First-principles data

PBEsol gives Cl substituting for Se (site 2 of 4) in KAsSe2 (space group Cc) (1 in 16) a lattice parameter along the a axis of 7.750 Å, a unit-cell edge length b of 10.53 Å, a c-axis lattice parameter of 12.55 Å and a change in average atomic volume of -0.150 %.
PBEsol gives the point defect V_Sb⁰ (site 1 of 2) in hexagonal scandium monoantimonide (ScSb) (space group P6₃/mmc, no. 194) (32-atom cell) a density of electronic states g(E) within roughly 0.4 eV on either side of the Fermi level of 0.399 states/eV per atom.
PBEsol gives the point defect Pt_Mo⁰ in tetragonal Mo-Pt compound MoPt₇ (space group I4/mmm, no. 139) (40-atom cell, Pt-rich) a formation energy E_f of -0.7 eV.
r2SCAN gives the trigonal V-Ru compound V₂Ru(0001) surface (space group P3̄m1, no. 164) (13.3 Å film) a calculated energy gap of 0.0 eV.
HSE06 predicts that a neutral Nb-on-As antisite in TiNbCAs (space group P-3m1) (32-atom cell, from the pure elements) (remark: doubtful: it includes the strain energy of another functional's geometry) has a formation energy E_f of 4.1 eV.
HSE06 gives the (100) face of tetragonal SrFeCoSi₂ (strontium iron cobalt silicide) (space group I4̄m2, no. 119) (7.9 Å film) (remark: doubtful: it includes the strain energy of another functional's geometry) a surface formation energy of 0.8 J m-2.
r2SCAN+SOC gives Sc3RhAl3Si2 (space group P-62m) a density of electronic states g(E) within roughly 0.4 eV on either side of the Fermi level of 0.332 states/eV per atom.
rMS-RPBEl predicts that the (010) surface of Ag2SnSSe2 (space group Cmc21) (3.6 Å film) (remark: doubtful: it includes the strain energy of another functional's geometry) has a surface formation energy of 0.1 J m-2.